First-principles data

[r2SCAN meta-GGA] BaTiO3 (space group P4mm), (101) slab, tetragonal perovskite structure, 17.2 Å slab, relaxed in the 1×1 cell, cut between atomic planes 0.05 Å apart, with O outermost on both sides, on one of the slab's two faces, for the Ti atom 1.23 Å below the outermost atom (remark: in r2SCAN the structure is unstable, or nearly so, even before it's strained; may depend on the slab's thickness): Δz from the ideal bulk site (positive outward, lowest of 2 distinct values) = -0.14 Å, outward relaxation from the bulk-terminated position, larger of 2 distinct values = -0.03 Å, Δr∥ from the bulk site, lowest of 2 distinct values = 0.03 Å, lateral displacement from the bulk site, the higher of its 2 distinct values = 0.34 Å, q_Bader = 2.17 e, d_min(Ti–O), lower of 2 distinct values = 1.732 Å